Calculated properties

DFT-r2SCAN run on InGaZnO4 in the amorphous phase, O atom (bonded to 1 In, 1 Ga and 2 Zn; 3.55 Å from the defect) at an O vacancy holding two H (charge +2; as one H on metal and a hydroxyl; the missing O was bonded to 1 In, 1 Ga and 1 Zn; nearest metals Ga at 1.8 Å, In at 2.4 Å, Zn at 2.5 Å, Zn at 3.0 Å and Ga at 3.6 Å) (remark: such values missed their lab check; a learned potential made the glass) finished: electric quadrupole coupling constant C_Q of the O-17 nucleus = 1.75 MHz, asymmetry parameter η of the electric field gradient tensor = 0.52